formula	space group	system	theory	remark	result
Ru2NiAl2	I4mm	-	WC	doubtful: it includes the strain energy of another functional's geometry	ΔHf -0.4 eV atom⁻¹
Ta-Mo-Ru-Co compound TaMo3Ru10Co2	I4/mmm	under an applied pressure of 10 GPa	N12	-	computed Eg 0.0 eV
Pt-Ni-Cu compound PtNi3Cu2	P-3m1	-	EAM (force field)	-	K0 184 GPa
In4BAs3Sb2	R3m	-	DFT-r2SCAN	-	ΔHf -0.1 eV atom⁻¹
K2TiN2 (potassium titanium nitride)	P-3m1	-2.4% biaxial strain parallel to (0001)	DFT-PBEsol	-	V/N 17 Å^3/atom
Y-Ir-Au compound Y4Ir3Au	P4/mmm	+3% [100] uniaxial strain	DFT-r2SCAN	-	average DOS within approximately ±0.2 eV of the Fermi level 0.449 states/eV per atom; strain-induced change in total energy 3.795 meV per atom; uniaxial tensile stress (negative in compression) 1.555 GPa
Ta-Fe-Ir compound Ta2FeIr3	Cmmm	-	r2SCAN+rVV10	doubtful: it includes the strain energy of another functional's geometry	ΔHf -0.5 eV atom⁻¹
Cu2TiS2Te	Imm2	-	MACE-MPA-0 (machine-learned potential)	-	K0 54 GPa